HfO₂ (#29), polar orthorhombic structure, axes b < c < a, in shear on (001) along [100], other stresses relaxed | r²SCAN | shear modulus (at small strain) 98 GPa